First-principles data

According to r2SCAN meta-GGA, Al impurity at the Σ9 (221)[1-10] symmetric tilt grain boundary in body-centered cubic Mo (substitutional at a Mo site 0.8 Å from the GB plane, one solute per 0.89 nm²) (remark: this method missed its lab check) has a segregation energy ΔE_seg from a bulk Mo substitutional site (negative if bound) of -0.23 eV. At the RPBE level, W at the Mo(110)/TiN(111) coincidence interface with Ti-terminated TiN (solute coverage 1 atom per 0.98 nm², 14:13 coincidence cell, 0.8° rotation, TiN strained 0.2% and -2.7%) (remark: not checked against measurements; an idealized interface, with no sites tried inside the TiN) shows a solute segregation energy to the lowest-energy site from a substitutional site in bulk Mo (negative if bound) of 0.01 eV.